Computed values

Formula  Symmetry  System  Functional  Remark  Formation energy [eV per atom]  observed
Al4P2AsSb  Cm  -  PBE  -  -0.42  -
Ti5C2N3  I4/mmm  -  r2SCAN  doubtful: it includes the strain energy of another functional's geometry  -1.61  -
SnGeSb4Te8  Cm  sheet, 1 layer  PET-OMat-S (machine-learned potential)  doubtful: it includes the strain energy of another functional's geometry  -0.12  -
Zr2LaNaO6  Cmmm  -  PW91  doubtful: it includes the strain energy of another functional's geometry  -3.28  -
NiCoFe2  Pmmm  -  PBEsol  doubtful: it includes the strain energy of another functional's geometry  0.02  -
Hf2Ti2NbN5  Imm2  -  LDA  doubtful: it includes the strain energy of another functional's geometry  -2.22  -
Mg4I5Br3  Cm  -  LDA  doubtful: it includes the strain energy of another functional's geometry  -1.56  -
V2TaNbSe8  P-1  -  PET-OMat-S (machine-learned potential)  -  -0.61  -
TiLuB4  Immm  -  LDA  doubtful: it includes the strain energy of another functional's geometry  -0.89  -
LiGaS2  I-42d  -  SevenNet-0 (machine-learned potential)  -  -1.03  -
YBr  P-3m1  -  vdW-DF  doubtful: it includes the strain energy of another functional's geometry  -1.42  -
SnTiPbBaO6  F-43m  -  LDA  -  -2.76  -
Mg3SrSe4  Pm-3m  -  PET-OMAD-S (machine-learned potential)  -  -1.34  -
SnSiO4  Pmn21  -  RPBE  doubtful: it includes the strain energy of another functional's geometry  -1.67  -
TiTaNbHf2C5  Imm2  -  r2SCAN  -  -1.00  -
Sn3Ge4Si2C  Cm  -  PBE  -  0.28  -
TiZrSe3Te  Pm  -  PBE+D3(BJ)  -  -1.10  -
Hf3Si3N8  P-6  -  PBEsol  doubtful: it includes the strain energy of another functional's geometry  -1.43  -
Sn4As3P  Pm-3m  -  SevenNet-0 (machine-learned potential)  -  -0.06  -
NaLiBa2Pd2H6  P-3m1  -  WC  -  -0.47  -
Mo3NbSe8  Pmm2  -  r2SCAN+D3(BJ)  -  -0.80  -
AlSrGe  P-6m2  -  r2SCAN  doubtful: it includes the strain energy of another functional's geometry  -0.55  -
rock-salt ZnO  Fm-3m  -  MS2  doubtful: it includes the strain energy of another functional's geometry  -1.37  ZnO (P63mc): formation enthalpy = -349 kJ/mol (298 K)
SnHfGe2Si4O16  C2  -  LDA  doubtful: it includes the strain energy of another functional's geometry  -2.58  -